According to DFT (r2SCAN), trigonal CdBeSSe (P3m1, No. 156) has a hole effective mass (harmonic mean over directions) of 0.447 m_0.

According to vdW-DF3-opt2, tetragonal NbMoPd (P4/nmm, No. 129) has a calculated energy band gap of 0.00 eV.

According to r²SCAN+D3(BJ)-ATM, tetragonal ZrTa3C4 (I4/mmm, No. 139) has a formation enthalpy of -0.84 eV per atom.

According to HSE06+D3, hexagonal ZrS2 (P63mc, No. 186) has a cell volume per atom of 23.5 Å³/atom.

According to DFT (r2SCAN), tetragonal K3InI4 (I4/mmm, No. 139) has a cell volume per atom of 44.1 Å³/atom.

At the AM05 level, monoclinic SnGe2Se6 (C2/c, No. 15) (remark: doubtful) shows a hole effective mass (harmonic mean over directions) of 0.835 m_0.

According to hybrid DFT (HSE06), tetragonal Ca3PtO4 (I4/mmm, No. 139) has an effective mass of electrons of 0.75 m_0.

According to DFT (PBEsol), trigonal SnGe4Si (P3m1, No. 156) has a compression modulus of 64 GPa.

According to DFT (PBEsol), tetragonal SrCaRu2Ge2 (P4mm, No. 99) (remark: doubtful) has a phonon-limited in-plane resistivity ρ_ab at 300 K of 49.84 uOhm cm, an e-ph resistivity at 300 K (I ∥ c) of 257.3 uOhm cm, an e-ph coupling constant of 0.193 and an electronic mean free path at T = 300 K of 7.343 nm.

At the HISS level, monoclinic SrCa2Tl2As4 (C2/m, No. 12) (on the lattice of SrCa2In2As4) shows a calculated minimum direct band gap of 0.930 eV.

At the r²SCAN+rVV10 level, triclinic In2SnSi3O11 (P1, No. 1) shows a calculated energy band gap of 2.76 eV.

According to SOGGA, tetragonal Au2MgZn (P4/mmm, No. 123) has a formation enthalpy of -0.40 eV per atom.

At the r²SCAN+rVV10 level, tetragonal TaNi2Si3 (P-4m2, No. 115) shows a formation enthalpy of -0.33 eV per atom.

According to DFT (PBEsol), hexagonal CuAl (P6/mmm, No. 191) (on the lattice of NiAl) has an electronic density of states near the Fermi level (within about 0.2 eV) of 0.270 states/eV per atom.

According to PET-MAD-S 1.6 (machine-learned potential), cubic KBaHgBi (F-43m, No. 216) has a wavenumber of the lowest-lying optical phonon at the Brillouin zone centre (negative if imaginary) of 33.46 cm^-1.

At the r²SCAN+SOC level, Ag2Pb2Se3 (C2/m) shows a formation enthalpy of -0.34 eV per atom.

At the DFT (PBEsol) level, orthorhombic Na2HgSiS2Se2 (Fmm2, No. 42) shows a formation enthalpy of -0.70 eV per atom.

At the DFT (PBEsol) level, monoclinic Hf2ZrN4 (C2/m, No. 12) shows a G_Hill of 123.3 GPa, a Young's modulus E in the Hill approximation of 307.5 GPa, a maximum zone-centre phonon frequency ω_max of the modelled cell of 742.0 cm^-1, a mixing energy relative to Hf3N4 and Zr3N4 in the C2/m structure of 2.717 meV atom⁻¹, a polycrystalline Poisson's ratio ν (Hill average) of 0.247 and a longitudinal wave speed c_L in a polycrystal of 6.338 km s⁻¹.

According to DFT (r2SCAN), monoclinic HfZr2N4 (Cm, No. 8) has a theoretical density of 7.355 g/cc, a mean nearest-neighbor separation of 2.165 angstrom, a length of lattice vector a of 10.68 angstrom, a unit-cell parameter b of 3.230 angstrom, a cell length c of 5.666 angstrom and a β (conventional cell) of 105.6 °.

According to vdW-DF-cx, monoclinic Mg2Cd2HgSeTe4 (Cm, No. 8) has a formation enthalpy of -0.51 eV per atom.

At the DFT (PBEsol) level, tetragonal Pb4SSe2Te (P4/mmm, No. 123) (remark: without LO-TO splitting) shows a highest phonon wavenumber at q = 0 (without LO–TO splitting) of 183 cm^-1.

According to r²SCAN+rVV10, trigonal LaAl2Ge2 (P-3m1, No. 164) has an electronic density of states near the Fermi level (within about 0.2 eV) of 0.350 states/eV per atom.

At the DFT (LDA) level, BaPtWO6 (P312) shows a formation enthalpy of -2.14 eV per atom.

At the MN15-L level, GaAlBP3 (Imm2) shows a calculated minimum direct band gap of 1.273 eV.